Calculated properties

Crystal & System & Theory & Remark & Result \\
\hline
third saddle point along the reaction path for Ga–P bond rupture by H$_3$PO$_4$ in water-solvated GaCl$_2$(H$_2$O)-PH$_2$ (cluster model for GaP) & 3 further explicit waters, etchant at 1 mol/L, a path on which the metal first binds the new group; at this point: Ga-P breaks & B3LYP-D4/C-PCM & - & magnitude of the unstable-mode frequency 67 cm⁻¹ \\
transition state of the gas-phase protolysis Al(CH3CH(CH3)O)(CH3)2 + N2H4 → Al(CH3CH(CH3)O)(NH2NH)(CH3) + CH4 & singlet-state reaction & ωB97X-D3(BJ) & - & abs(ν$_{imag}$) 1478 cm⁻¹; r_Al–H (extra reactant–reactant bond) 1.79 Å; MBO(Al–H) for the additional bond between reactants 1 and 2 0.18; sum of Hirshfeld atomic charges Σq over the fragment from reactant 1 -0.01 e \\
transition state of the gas-phase silylation Ni(dmap)2 + Si2H6 → Ni(SiH3)(dmap) + SiH3OCH(CH2N(CH3)2)(CH3) & singlet path; dmap: 1-dimethylamino-2-propoxide & ωB97X-D3(BJ) & spin-contaminated & abs(ν$_{imag}$) 112 cm⁻¹; r_Ni–Si (extra reactant–reactant bond) 2.64 Å; MBO(Ni–Si) for the additional bond between reactants 1 and 2 0.22; sum of Hirshfeld atomic charges Σq over the fragment from reactant 1 0.25 e; absolute net spin population of the first-reactant fragment 0.11 \\
transition state of the gas-phase abstraction Ti(CH3)2Cp2 + Cl → Ti(CH2)(CH3)Cp2 + HCl & reaction path with 2S+1 = 2 & ωB97X-D3(BJ) & - & abs(ν$_{imag}$) 858 cm⁻¹; sum of Hirshfeld atomic charges Σq over the fragment from reactant 1 0.24 e; spin density summed over the first reactant's atoms 0.72 \\
the transition state of the gas-phase reaction Mo(MeCp)(CO)(NO) + Si(NH2)(OSiH3)3 → MoH(NHSi(OSiH3)3)(MeCp)(CO)(NO) & singlet path; second reactant: a molecular model of an amino group on oxide; surface modeled: silicon oxynitride & ωB97X-D3(BJ) & - & abs(ν$_{imag}$) 1207 cm⁻¹; r_C–H (extra reactant–reactant bond) 1.76 Å; MBO(C–H) for the additional bond between reactants 1 and 2 0.20; sum of Hirshfeld atomic charges Σq over the fragment from reactant 1 0.20 e \\